Task: estimate the r2SCAN+rVV10 result for anatase TiO2 with 1 In for Ti and 1 V for Ti in 16 formula units (lowest arrangement found, stress-free, space group P1) (remark: not checked against measurements).
Answer: avg. bond distance for Ti 1.942 Å, shortest nearest-neighbour bond length at Ti sites 1.782 Å, Ti effective coordination number 5.8, maximum titanium offset with respect to its site in the ideal structure 0.25 Å, avg. bond distance for V 1.810 Å and shortest nearest-neighbour bond length at V sites 1.654 Å

Task: estimate the DD-PBE0 on HSE06 geometries result for Zr on La's site next to interstitial O in hexagonal La2O3 (space group P-3m1) (charge 0, spin 1/2, about Cs symmetry, nucleus: La with 7 O at 2.28 to 2.78 Å, 5.51 Å from the atom with the most spin) (remark: this charge is never the stable one; the isotropic part lacks core polarization).
Answer: ¹³⁹La isotropic hyperfine coupling constant 4.23 MHz and anisotropic HF constant b of ¹³⁹La (defined by A∥ = a + 2b) 0.60 MHz

Task: estimate the r2SCAN-D4/SMD//B3LYP-D4 result for the aqueous cleavage of the Si-N bond of Si(OSiH3)2(NH2)-NHSiH3 (a cluster model of silicon oxynitride) by HF with H3PO4 (3 further explicit waters, etchant at 1 mol/L, its parts already together, associative path) (remark: this method missed its lab check; in ωB97M-V/SMD it lies below a neighboring minimum, so is no barrier from that side).
Answer: ΔG_rel(TS6) vs. separated reactants, H transfer, 25 °C -49.4 kJ mol⁻¹

Task: estimate the PBEsol ΔSCF on r2SCAN+rVV10 geometries result for a Cl atom (bonded to In; one of 3 alike) of intact adsorbed InCl3 on (101) face of alpha-cristobalite SiO2 with 2.4 O-bound trimethylsilyl groups and 2.4 OH groups per square nanometre (coverage = 0.61/nm2) (remark: not checked against measurements; one of several forms of this termination).
Answer: ΔBE(Cl 2p3/2) vs. Cl bonded to In in InCl3(g) -1.97 eV

Q: What does r2SCAN on HSE06 geometries give for Pt_Si–Sn_Si in c-Si (charge +1, spin 1/2, about Cs symmetry, nucleus: Si with 4 Si at 2.34 to 2.36 Å, 6.14 Å from the atom with the most spin, mean of 2 alike) (remark: the isotropic part lacks core polarization)?
A: The isotropic HFCC of ²⁹Si is -24.1 MHz and the anisotropic HF interaction constant b for ²⁹Si (defined by A∥ = a + 2b) is -5.08 MHz.

Q: What does DFT (PBEsol) give for randomly placed F atoms on Ir sites in Ir (space group Fm-3m) (defect-to-lattice-site ratio 12.0:100) (remark: the lattice partly rebuilt itself on relaxing)?
A: The density is 20.3 g/cm3 and the relative volume difference from the pristine crystal with the same number of sites (uncertain by 0.5 percentage points or more) is -0.6 %.

Q: What does DFT (PBEsol) give for Mo_Ni at the Σ5(310)[001] STGB in NiAl (CsCl structure) (areal solute density 1.29 atoms/nm²) (remark: not checked against measurements)?
A: The segregation energy from the same sort of site in bulk NiAl (negative if bound) at the most stable site is -1.05 eV.

Task: estimate the ωB97M-V//ωB97X-D3(BJ) result for the gas-phase dissociative ionization e⁻ + LaH(iPr)2 → LaH(iPr)⁺ + iPr + 2 e⁻ (remark: not checked against measurements).
Answer: thermodynamic threshold (T = 0 K) 7.45 eV

Task: estimate the r2SCAN+rVV10 result for a short-circuited W(110)/Hf0.5Zr0.5O2(001)/W(110) capacitor with a polar Pca2_1 film (8-cation-plane ordered-alloy film, bcc W electrodes strained to the film's in-plane lattice, abrupt monodomain model, P referenced to cubic fluorite, P pointing up (bottom to top), one O interstitial between cation planes 1 and 2 counted from the bottom, 1 per 79 Å², charge-neutral supercell, layers numbered from the interface P points away from) (remark: not checked against measurements).
Answer: defect-induced band-edge shift in cation plane 1 (referenced to EF) 0.44 eV, defect-induced band-edge shift in cation plane 2 (referenced to EF) 0.58 eV, defect-induced band-edge shift in cation plane 3 (referenced to EF) 0.60 eV, defect-induced band-edge shift in cation plane 4 (referenced to EF) 0.60 eV, defect-induced band-edge shift in cation plane 5 (referenced to EF) 0.47 eV and defect-induced band-edge shift in cation plane 6 (referenced to EF) 0.33 eV

Q: What does ωB97X-D3(BJ) give for the gas-phase protolysis WH2Cp2 + CH3CH(CH3)OH → WH(CH3CH(CH3)O)Cp2 + H2?
A: The ΔrS(298 K, 1 bar) is -63.5 J/(mol K) and the change in zero-point energy on reaction is -18.9 kJ mol⁻¹.

Task: estimate the HSE06 ΔSCF on r2SCAN geometries result for Ca on Hf's site next to Ti on Hf's site in monoclinic HfO2 (space group P21/c) (charge -2, atom: Ca with 7 O at 2.20 to 2.42 Å, part of the defect) (remark: such values missed their lab check, which had only other elements).
Answer: Ca 2p core-level shift with respect to Ca_Hf in the -2 charge state 0.26 eV

Q: What does a mean-field microkinetic model on optB88-vdW//rev-vdW-DF2 (worse than guessing on published processes) give for Ni(CO)4 + O3 + H2 thermal ALD of Ni on an Ni(111) substrate, reactants dosed in the order listed (doses: 10 Pa for 2 s then 100 Pa for 10 s then 100 Pa for 10 s, with 5 s purges) (remark: this model missed its lab check; the model has no sink for the precursor's carbon, so any that stays limits growth; saturation is unsure, as dense layers rebuild the surface; unlimited, CVD-like growth from an endless supply of gas)?
A: The net Ni atom uptake per ALD cycle at 100 °C is 13 atoms/nm² and the net Ni atom uptake per ALD cycle at 200 °C is 5400 atoms/nm².